Within DFT (r2SCAN), Al diffusion along the coincidence interface of Cu(111) with β-Si3N4(0001) (periodic interface cell with 9:1 surface cells, 0° between the lattices, Si3N4 strain -0.3% × -0.3%) (remark: this method missed its lab check; an idealized interface) is found to have an excess energy of Al on a substitutional site over the most favorable Al configuration there of 0.00 eV, an energy of the Al–vacancy pair on the Cu lattice sites above the Al ground-state configuration there of 0.56 eV and an energy of interstitial or interstitialcy Al above the most favourable Al configuration there of 0.49 eV. Within DFT (r2SCAN), Al diffusion along the Σ5 (310)[001] symmetric tilt grain boundary in fcc Cu (remark: this method missed its lab check) is found to have an excess energy of Al on a substitutional site over the most favorable Al configuration there of 0.00 eV, an energy of the Al–vacancy pair on the Cu lattice sites above the Al ground-state configuration there of 0.69 eV and an energy of interstitial or interstitialcy Al above the most favourable Al configuration there of 0.33 eV.